{"formula": "tetragonal CdK2GeO4", "sg": "I-4", "xc": "GGA-PBEsol", "remark": "doubtful", "hole mass (harmonic mean over directions) [m_e]": 4.988}
{"formula": "tetragonal Sn2SrCa2O7", "sg": "I4/mmm", "xc": "r2SCAN+D3(BJ)", "hole mass (harmonic mean over directions) [m_e]": 1.221}
{"formula": "tetragonal TiHfN2O", "sg": "I4mm", "xc": "GGA-PBEsol", "remark": "doubtful", "hole mass (harmonic mean over directions) [m_e]": 0.534}
{"formula": "monoclinic HgNa2Cl2Br2", "sg": "C2", "xc": "MVS", "remark": "doubtful", "hole mass (harmonic mean over directions) [m_e]": 1.196}